At the RPBE//r2SCAN+rVV10 level, the reaction Mn(CH3CN)* + CH3CN(g) → Mn(CH3CN)2* at a top Mn atom (originally bonded to 5 Cl) on MnCl2 (10-14) surface (periodic surface cell, 1.58 nm² in area) (remark: not checked against measurements; a state may be metastable) shows a ligand uptake energy (negative = exothermic) of 0.07 eV. According to HSE06, N on O's site near the interface of amorphous SiO2 on amorphous InGaZnO4 (5.5 Å into the amorphous SiO2 from interface 1, at a site bonded to 2 Si) (remark: one site in one model; includes a wider rearrangement of the stack; not converged with the cell's size; an unsure charge correction; this method missed its lab check) has an effective electron correlation energy, U_eff, of the defect in charge state +4 of -0.15 eV, an effective electron correlation energy, U_eff, of the defect in charge state +3 of 0.85 eV and an effective electron correlation energy, U_eff, of the defect in charge state +2 of 0.50 eV. According to r2SCAN on HSE06 geometries, vanadium (V, which isn't a vacancy) on Si's site next to interstitial C in 4H-SiC (space group P63mc) (4H polytype, charge +1, spin 1, on the quasi-cubic site of Si, about C3v symmetry, nucleus: Si with 4 C at 1.85 to 1.96 Å and 1 V at 2.58 Å, 2.58 Å from the atom with the most spin, mean of 3 alike) (remark: the ground state is unsure; the isotropic part lacks core polarization) has an isotropic hyperfine interaction with the ²⁹Si nucleus of -9.94 MHz and a b(²⁹Si) (A∥ = a + 2b) of -1.59 MHz. At the HSE06 ΔSCF on r2SCAN geometries level, the Al_B–C_B pair in h-BN (space group P63/mmc, no. 194) (at the measured lattice, charge -1, atom: Al with 3 N at 1.81 to 1.87 Å and 1 B at 2.18 Å, part of the defect) (remark: such values missed their lab check, which had only other elements) shows an Al 2p BE shift referenced to the aluminum-on-boron defect with charge 0 of -2.12 eV. According to HSE06 on r2SCAN geometries, an O atom (bonded to 2 Ga and 2 Zn at 1.85 to 2.14 Å) in gallium zinc oxide (amorphous, 1 Ga per 1 Zn) (defect-free, melt-quenched sample 4) (remark: such values missed their lab check; a learned potential made the glass) has an electric quadrupole coupling constant C_Q of the O-17 nucleus of 3.27 MHz. According to HSE06, the P_Si–Ti_Hf pair in HfSiO4 (space group I41/amd, no. 141) (charge -2, spin 1/2, about C1 symmetry, nucleus: Si with 4 O at 1.62 to 1.63 Å, 3.46 Å from the atom with the most spin) (remark: the isotropic part lacks core polarization) has an isotropic hyperfine interaction with the ²⁹Si nucleus of -6.09 MHz and a b(²⁹Si) (A∥ = a + 2b) of -0.67 MHz. According to HSE06 on r2SCAN geometries, a Ga atom (bonded to 5 O at 1.85 to 2.22 Å) in amorphous In-Ga-Zn oxide (In:Ga:Zn = 1:2:1) (defect-free, quenched sample 5) (remark: such values missed their lab check; a learned potential made the glass) has a C_Q(⁷¹Ga) of 17.0 MHz. According to LC-ωPBE-D3(BJ)/SMD//B3LYP-D4 with no outer waters, the aqueous conversion of [Mo(C2H3O2)(OH)3(H2O)2] (distorted octahedral, triplet, ligand bound by 1 carboxyl O) to [MoO(C2H3O2)(OH)(H2O)3] (octahedral, singlet, ligand bound by 1 carboxyl O) (balanced by liquid water; ligand, in any protonation state: acetate) (remark: not checked against measurements) has a standard Gibbs energy change (ΔG°, 25 °C) of 35.9 kJ mol⁻¹.